- Ag2SiS3 [Cmc21, no. 36]: r2SCAN atomic volume 21.2 Å³/atom
- MgLa4Cu [P4/mmm, no. 123]: r2SCAN atomic volume 31.0 Å³/atom